Simulation summary

chalcopyrite cadmium germanium diarsenide(110) surface [I4̄2d], 8.6 Å thick; SCAN (remark: doubtful: it includes the strain energy of another functional's geometry); surface energy per unit area 0.58 J/m2
Al3As2Sb [P3m1], (11-20) surface, 8.3 Å film; PBE (remark: doubtful: it includes the strain energy of another functional's geometry); surface energy per unit area 0.61 J/m2
Ag2In3 [P-3m1], (10-10) surface, 4.1 Å film; vdW-DF-cx (remark: doubtful: it includes the strain energy of another functional's geometry); surface energy per unit area 0.96 J/m2
wurtzite AlN [P63mc], (11-20) surface, 6.2 Å film; PBEsol; surface energy per unit area 2.41 J/m2
MnP-type cobalt monoarsenide(010) surface, 6.9 Å thick; PET-MAD-S 1.6 (machine-learned potential); surface energy per unit area 1.41 J/m2
Cu2O [Pn-3m], (111) surface, 12.1 Å film; LDA; surface energy per unit area 1.09 J/m2
cubic cadmium monosulfide(110) surface [F4̄3m], 4.2 Å thick; PBE; surface energy per unit area 0.28 J/m2
RuIr(112̄0) surface [P6̄m2], 8.2 Å thick; MACE-MPA-0 (machine-learned potential); surface energy per unit area 3.12 J/m2
B₂NP(112̄0) surface [P3m1], 4.3 Å thick; PBEsol; surface energy per unit area 0.69 J/m2
BaMgGe(100) surface [P4/nmm], 6.9 Å thick; MACE-MPA-0 (machine-learned potential); surface energy per unit area 0.69 J/m2
rock-salt HfN [Fm-3m], (001) surface, 4.5 Å film; r2SCAN+D3(BJ)-ATM; surface energy per unit area 1.86 J/m2
CsCl-type PdIn(110) surface, 9.2 Å thick; MACE-MPA-0 (machine-learned potential); surface energy per unit area 0.66 J/m2
ordered W₀.₅Mo₀.₅(110) surface [P4/mmm], 4.5 Å thick; EAM (force field); surface energy per unit area 2.35 J/m2
ordered Sc₀.₇₅Al₀.₂₅N(112̄0) surface [R3̄m], 7.7 Å thick; r2SCAN; surface energy per unit area 2.93 J/m2
hcp zirconium(101̄0) surface, 11.0 Å thick; PBE (remark: doubtful: it includes the strain energy of another functional's geometry); surface energy per unit area 1.66 J/m2; vs measured: Zr (α (hcp), P63/mmc): mean surface energy = 1.9 J/m²
MgMnN2 [I-42d], (110) surface, 9.6 Å film; MACE-MPA-0 (machine-learned potential); surface energy per unit area 1.09 J/m2